HfIrAl₂ (010) in Cmcm, 14.3 Å thick by rev-vdW-DF2 -> work function 3.84 eV
ZrIrPdAl (110) in F4̄3m, 4.5 Å thick by DFT (r2SCAN) -> work function 3.88 eV
NiSbO2 in C2221 by PET-OMat-S (machine-learned potential) -> Hill-averaged shear modulus G_H 37.17 GPa, aggregate Young's modulus Y (VRH) 93.67 GPa, VRH Poisson's ratio 0.260, aggregate compressional wave velocity V_P 4.274 km/s, transverse sound velocity v_t of the polycrystalline aggregate 2.434 km/s, Θ_D (elastic) 333.8 K
CrRh₂ (110) in I4/mmm, 9.4 Å thick by DFT (r2SCAN) -> ⟨d_NN⟩ 2.441 Å, slab thickness d between the centres of the outermost atoms 7.623 Å, minimum atomic pair distance r_min 2.366 Å
wolframite-type nickel tungstate (010), 11.2 Å thick by vdW-DF (remark: not the ground state; doubtful: it includes the strain energy of another functional's geometry) -> surface energy 0.92 J m-2
TiSTe in P2/m, free-standing 2D crystal, 4 monolayers by HSE06+D3(BJ) (remark: doubtful) -> work function 5.09 eV
SrLaGe₄ in I4̄m2, neutral Sr on the La site, 30 atoms/cell by r2SCAN+SOC -> near-Fermi-level density of states (DOS, window half-width ≈ 0.4 eV) 0.299 states/eV per atom
Bi2O2ClBr in P4mm, Cd substituting for Bi (site 2 of 2), 1 in 8 by AM05 -> calculated width of the largest electronic gap close to E_F 2.414 eV, calculated E_LUMO − E_HOMO 0.000 eV
Cs₂PbF₆ (112̄0) in P3̄m1, 12.8 Å thick by r2SCAN+SOC -> valence band maximum below the vacuum level 8.45 eV
BaCuBiAs in P4/nmm, (100) surface, 4.4 Å film by DFT (PBEsol) (remark: doubtful) -> work function 4.03 eV
NbPt4Pd2, (110) film, about 11 Å thick (on the ordered crystal's own axes), with Au for the outermost Pd by DFT (r2SCAN) -> near-Fermi-level density of states (DOS, window half-width ≈ 0.2 eV) 0.628 states/eV per atom
CuNiV2O7 in Cc by DFT (r2SCAN) -> average distance from Cu to its 4 nearest neighbors 1.938 Å, average distance from Ni to its 4 nearest neighbors 1.975 Å
InGa2Te3 in Cm, sheet, 1 layer by HLE16 -> EA 4.61 eV
TlCuBiCl₆ (100) in C2, 13.8 Å thick by r2SCAN+rVV10 -> EA 6.14 eV
Y4PtZn2Al in R-3m, (11-20) surface, 5.0 Å film by DFT (LDA) -> near-Fermi-level density of states (DOS, window half-width ≈ 0.2 eV) 1.093 states/eV per atom
Sc2SnS4 in P4/mmm by DFT (PBEsol) -> incompressibility 79 GPa